First-principles data

GaAlSb2 in I-42d
functional: DD-RSH-CAM with spin-orbit coupling
theoretical excess of the smallest direct bandgap over the fundamental bandgap at the DD-RSH-CAM level: 0.16 eV

Be2MnTe3 in Imm2, temperature: 300
functional: Boltzmann equation in r2SCAN+rVV10
average frequency-normalised phonon linewidth at 300 K (Boltzmann transport, r2SCAN): 0.64 %
off-diagonal fraction κ$_{OD}$/κ$_{L}$ at 300 K (BTE, r2SCAN): 0.51 %

Ca2AgN in P21/m
functional: r2SCAN meta-GGA
volume: 20.2 Å3/atom

Li$_{4}$Mg$_{4}$Pt$_{3}$AuIn$_{4}$ in P-43m, cubic
functional: GGA-PBEsol
magnetic moment: 0.00 μ_B/atom

Ge$_{31}$Si in P-42m, tetragonal
functional: a photodiode's simulation (drift-diffusion, with HSE06's gap and carriers and r2SCAN's spectrum)
photodiode cut-off frequency: 155.45 GHz
bandwidth-efficiency product (BEP): 120.97 GHz
saturation current density J$_{sat}$: 72734.2 A/cm²
QE at 940 nm: 78 %

Al$_{6}$WO$_{12}$ in R-3, rhombohedral, temperature: 300
functional: r2SCAN meta-GGA
c-axis lattice thermal conductivity at 300 K from the Boltzmann transport equation with r2SCAN: 15.02 W/m·K

ordered Zr$_{0.25}$Ti$_{0.75}$O$_{2}$ in P2/c, monoclinic
functional: HSE06 hybrid DFT
low-frequency dielectric constant: 31.7

ordered MgHf$_{0.5}$Zr$_{1.5}$N$_{3}$ in C2/m, monoclinic
functional: GGA-PBEsol
E$_{f}$: -1.65 eV per atom